Calculated properties

TaRhGa (P-6m2)
functional: r²SCAN
(ρλ)_max (worst transport axis): 15.6 ×10⁻¹⁶ Ω m²

hexagonal Al3IrMg2 (P6_3/mmc, No. 194)
functional: r²SCAN
(ρλ)_max (worst transport axis): 17.7 ×10⁻¹⁶ Ω m²

tetragonal Pd6TiSr (P4/mmm, No. 123)
functional: r²SCAN
(ρλ)_max (worst transport axis): 22.9 ×10⁻¹⁶ Ω m²

monoclinic In3Ru2Y2 (C2/m, No. 12)
functional: r²SCAN
(ρλ)_max (worst transport axis): 25.7 ×10⁻¹⁶ Ω m²

Ni7PdPt3 (P1)
functional: r²SCAN
(ρλ)_max (worst transport axis): 9.94 ×10⁻¹⁶ Ω m²
current spin polarisation P: 46 %

Sc2Ir12Si7 (P-6)
functional: r²SCAN
(ρλ)_max (worst transport axis): 67.6 ×10⁻¹⁶ Ω m²

Ti4SnBiN2 (P-6m2)
functional: r²SCAN
(ρλ)_max (worst transport axis): 31.8 ×10⁻¹⁶ Ω m²

tetragonal Zn2MgLa3 (P4/mmm, No. 123)
functional: r²SCAN
(ρλ)_max (worst transport axis): 20.2 ×10⁻¹⁶ Ω m²

tetragonal AlMoNbTi (P4mm, No. 99)
functional: r²SCAN
(ρλ)_max (worst transport axis): 26.8 ×10⁻¹⁶ Ω m²

hexagonal In3AgZr5 (P6_3/mcm, No. 193)
functional: r²SCAN
(ρλ)_max (worst transport axis): 31.6 ×10⁻¹⁶ Ω m²

tetragonal RuNiScSi2 (I-4m2, No. 119)
functional: r²SCAN
(ρλ)_max (worst transport axis): 16.6 ×10⁻¹⁶ Ω m²

tetragonal Al2TiMg (P4/mmm, No. 123)
functional: r²SCAN
(ρλ)_max (worst transport axis): 35.2 ×10⁻¹⁶ Ω m²

tetragonal Pd2NiMg3 (P4/mmm, No. 123)
functional: r²SCAN
(ρλ)_max (worst transport axis): 11.9 ×10⁻¹⁶ Ω m²
current spin polarisation P: 11 %

Fe2Rh4InAl (P4/mmm)
functional: r²SCAN
(ρλ)_max (worst transport axis): 19.0 ×10⁻¹⁶ Ω m²
current spin polarisation P: 76 %

HfCo4Sn6 (I-42m)
functional: r²SCAN
(ρλ)_max (worst transport axis): 24.9 ×10⁻¹⁶ Ω m²
current spin polarisation P: 4 %

monoclinic PtRhCo (C2/m, No. 12)
functional: r²SCAN
(ρλ)_max (worst transport axis): 12.4 ×10⁻¹⁶ Ω m²
current spin polarisation P: 34 %

BaGaN (Cm)
functional: r²SCAN
(ρλ)_max (worst transport axis): 132 ×10⁻¹⁶ Ω m²

orthorhombic AlRh3Sc2 (Cmmm, No. 65)
functional: r²SCAN
(ρλ)_max (worst transport axis): 48.5 ×10⁻¹⁶ Ω m²

monoclinic PtPd2Fe (P2_1/m, No. 11)
functional: r²SCAN
(ρλ)_max (worst transport axis): 10.7 ×10⁻¹⁶ Ω m²
current spin polarisation P: 45 %

tetragonal CoCrV4 (P4/mmm, No. 123)
functional: r²SCAN
(ρλ)_max (worst transport axis): 18.8 ×10⁻¹⁶ Ω m²
current spin polarisation P: -14 %

hexagonal CuY8 (P-62m, No. 189)
functional: r²SCAN
(ρλ)_max (worst transport axis): 94.3 ×10⁻¹⁶ Ω m²

Li5IrO6 (C2/m)
functional: r²SCAN
(ρλ)_max (worst transport axis): 62.7 ×10⁻¹⁶ Ω m²
current spin polarisation P: 100 %

monoclinic IrCl4F6 (P2_1/c, No. 14)
functional: r²SCAN+rVV10
(ρλ)_max (worst transport axis): 653 ×10⁻¹⁶ Ω m²
current spin polarisation P: -99 %

La6RhIr2Au (R3)
functional: r²SCAN
(ρλ)_max (worst transport axis): 39.0 ×10⁻¹⁶ Ω m²